Calculations on O-site Se (Se_O) (next to 1 Ir) in tetragonal IrBa2O4 (space group I4/mmm) (substitution level 1/20) with PBEsol yield a substitution energy of 2.98 eV.

With PBEsol, we obtain for a (001)-oriented surface of orthorhombic BiZrHf (space group Pnma) (t_film = 14.2 Å) a work function of 3.52 eV.

With r²SCAN, we obtain for a (001)-oriented surface of orthorhombic AlVF5 (space group Immm) (t_film = 3.8 Å) a surface energy of 1.22 J/m².

With PBEsol, we obtain for tetragonal Al3ZnRu2 (space group P4/mmm) a lowest optical phonon at the zone centre (negative if imaginary) of 122.1 cm⁻¹.

With r²SCAN, we obtain for a neutral Ir monovacancy (V_Ir) in tetragonal Ir2TaZr (space group P4/mmm) (32-atom simulation cell, with respect to the elemental phases) a defect formation energy of 2.63 eV.

With r²SCAN, we obtain for In-site Hg (Hg_In) (next to 1 As and 3 P) in monoclinic GaIn2P2As (space group Cm) (substitution level 1/12) a theoretical widest gap near the Fermi level of 0.730 eV and a theoretical gap between filled and empty levels of 0.000 eV.

Calculations on triclinic Ir3PdCa6Sr4 (space group P1) with HSE06 yield a density of states within about 0.4 eV of the Fermi level of 0.397 states/eV per atom.

With r²SCAN, we obtain for a neutral In monovacancy (V_In) (site 4 of 6) in trigonal In2NP (space group P3m1) (cell size N_atoms = 36) (remark: doubtful: the moment doesn't fit the electron count, so bands are partly filled on this k-mesh) a net spin moment of the cell of 1.874 μB and a largest spin moment on one atom of 0.614 μB.

Calculations on Cd3HgSSe3 (space group Amm2) with SCAN+rVV10 yield a volume of 27.6 Å³ per atom.

Calculations on rhombohedral ordered Ta1.5Nb1.5Mo (space group R-3m) with HSE12+SOC yield a theoretical band gap of 0.00 eV.

With PBEsol, we obtain for rhombohedral Zn7Ti2Sc4 (space group R3m) a net moment of 0.25 μB per atom.

With r²SCAN, we obtain for Mg substituting for Ni in Ni3N (space group P6322) (1 in 18) a density of states within about 0.4 eV of the Fermi level of 0.550 states/eV per atom.

Calculations on orthorhombic SnMnAgSe4 (space group Imma) with PBEsol yield a density of states within about 0.4 eV of the Fermi level of 0.388 states/eV per atom, a spin polarisation near the Fermi level of -12.43 % and a largest spin moment on one atom of 2.815 μB.

With PET-MAD-S 1.6 (machine-learned potential), we obtain for a (100)-oriented surface of orthorhombic Pt2GeBi (space group Pbcm) (t_film = 7.8 Å) a surface energy of 0.56 J/m².

With rev-vdW-DF2, we obtain for HfZrSSe3 (space group Cm) an energy of formation of -1.46 eV per atom.

Calculations on monoclinic Pb5SnS3Se3 (space group Cm) with PBEsol yield an energy of formation of -0.52 eV per atom.